Computed values

When monoclinic Ta2Te5Se3 in Pm, No. 6 is calculated with DFT (PBEsol), the E_form is -0.38 eV/atom. When the (10-10) surface of La2PdAl6 in P-3m1 (21.0 Å film) is calculated with DFT (PBEsol), the calculated energy band gap is 0.00 eV.